DFT results

With PBE, we obtain for ScBi2FeO6 (R3, No. 146) (remark: not the ground state) a net spin moment of 0.50 Bohr magnetons per atom.

Calculations on a Nb dopant on a Zr site (site 2 of 2) in HfZr3O8 (Amm2, No. 38) (1 of 6 replaced) with r2SCAN yield an a-axis lattice constant of 3.592 Å, a unit cell dimension b of 7.179 Å, a c-axis length of 10.36 Å, an average distance from the dopant site to its 4 nearest neighbors of 2.002 Å and a change in average atomic volume of -0.762 %.

Calculations on the (11-20) surface of CuAgBr2 (R3m, No. 160) (6.1-Å-thick slab) with PET-OMAD-S (machine-learned potential) yield a surface energy per unit area of 0.03 J/m².

With SevenNet-l3i5+D3(BJ) (machine-learned potential), we obtain for a neutral vacancy on the O sublattice (site 4 of 4) in HZO (HfZrO4) (Pc, No. 7) (pure-element reservoirs, 24-atom supercell) an E_form of 6.75 eV.

Calculations on CuPt-ordered GaAlAs2 (R3m, No. 160) with PBE yield an a-axis lattice constant of 4.068 Å and a c-axis length of 19.92 Å.

Calculations on an As dopant on a Sn site in GeSiCSn (R3m, No. 160) (1 of 7 replaced) with PBEsol yield an a-axis lattice constant of 3.724 Å, a c-axis length of 18.22 Å, an average distance from the dopant site to its 3 nearest neighbors of 2.142 Å and a change in average atomic volume of -0.827 %.

With PET-OMat-S (machine-learned potential), we obtain for the (100) surface of marcasite-type RuSb2 (Pnnm) (12.0 Å film) a surface energy per unit area of 1.56 J/m².

With PET-MAD-S 1.6+D3(BJ) (machine-learned potential), we obtain for a two-dimensional crystal of indium monosulfide (InS) (R3m, No. 160) (1L nanosheet) a cleavage energy of 0.31 J/m².

Calculations on the (110) surface of NiCuAl2 (P4/mmm) (4.1 Å film) with LDA (remark: doubtful: it includes the strain energy of another functional's geometry) yield a surface energy per unit area of 1.66 J/m².

With PBEsol, we obtain for the (101) surface of KFe2As2 (I4/mmm, No. 139) (7.2-Å-thick slab) (remark: doubtful: it includes the strain energy of another functional's geometry) a surface energy per unit area of 0.97 J/m².

With r2SCAN+D3(BJ), we obtain for a sheet of Mo4S5SeTe2 (Cm) (1 layer) (remark: doubtful) an E_vac − E_VBM of 5.23 eV.

Calculations on a neutral O interstitial in silicon-I (pure-element reservoirs, 32-atom supercell) with vdW-DF-C09 (remark: doubtful: it includes the strain energy of another functional's geometry) yield an E_form of -2.28 eV.

With r2SCAN, we obtain for Pt2GeSi (Pmma, No. 51) an average DOS within approximately ±0.2 eV of the Fermi level of 0.165 states/eV per atom.

With LDA, we obtain for a Ta dopant on a Nb site in TiNbCuAl5 (P4/mmm, No. 123) (1 of 4 replaced) an average DOS within approximately ±0.4 eV of the Fermi level of 0.692 states/eV per atom.

With PBE+D3(BJ), we obtain for MgHg2S2Se (P3m1, No. 156) (remark: doubtful: the gap is so narrow that the bands may be crossed or inverted) a computed lowest direct band-gap energy E_dir of 0.026 eV.

Calculations on WTiS4 (Imma, No. 74) with r2SCAN yield an average DOS within approximately ±0.4 eV of the Fermi level of 0.477 states/eV per atom.